| Crystal | System | Theory | Result |
|---|---|---|---|
| entrance-channel complex of the gas-phase RhCl3 + H2O2 → Rh(OOH)Cl2 + HCl protolysis | singlet state | ωB97X-D3(BJ) | d(H–Cl) for the bond formed by the reaction 2.22 Å; H–Cl Mayer BO (bond made in the reaction) 0.10 |
| the transition state of the gas-phase protolysis InCl3 + PH3 → In(PH2)Cl2 + HCl | singlet path | ωB97X-D3(BJ) | r(H–Cl) for the bond being formed 1.53 Å; Mayer's bond order for the nascent hydrogen-chlorine bond 0.51 |
| the transition state of the gas-phase protolysis TaCl4I + HI → TaCl3I2 + HCl | singlet path | ωB97X-D3(BJ) | r(H–Cl) for the bond being formed 1.63 Å; Mayer's bond order for the nascent hydrogen-chlorine bond 0.36 |
| gas-phase addition Ta((CH3)3CN)(N(CH3)2)3 + HCl -> Ta((CH3)3CNH)(N(CH3)2)3Cl | - | ωB97X-D3(BJ) | r(H···Cl) in the product (cleaved bond) 2.53 Å; residual H···Cl Mayer bond order in the product after cleavage of that bond 0.00; Ta-Cl distance in the product (new bond) 2.48 Å; product Mayer bond order for the newly created Ta–Cl bond 0.87; H-N distance in the product (new bond) 1.01 Å; product Mayer bond order for the newly created H–N bond 0.91 |
| the reactant complex of the gas-phase protolysis Ni(tmeda)Cl2 + CH3CH(CH3)OH → Ni(CH3CH(CH3)O)(tmeda)Cl + HCl | triplet; tmeda: tetramethylethylenediamine | ωB97X-D3(BJ) | d(H–Cl) for the bond formed by the reaction 2.29 Å; H–Cl Mayer BO (bond made in the reaction) 0.09 |
| activated complex of the gas-phase reaction in which SiHCl3 silylates IrCl(CO)3 to yield Ir(SiCl3)(CO)3 and HCl | singlet pathway, elementary step 2 of 2 | ωB97X-D3(BJ) | d(H–Cl) for the bond formed by the reaction 1.48 Å; H–Cl Mayer BO (bond made in the reaction) 0.58 |